Compound & Case & Functional & Remark & Segregation energy at the most stable site, relative to a substitutional site in bulk NiSi$_2$ (negative = favorable segregation) [eV] \\
\hline
S occupying a Si site at the coincidence-site-lattice Σ5 (210)[001] symmetric tilt boundary in fluorite NiSi$_2$ & 1.30 nm² per solute atom & r2SCAN & not checked against measurements & -1.11 \\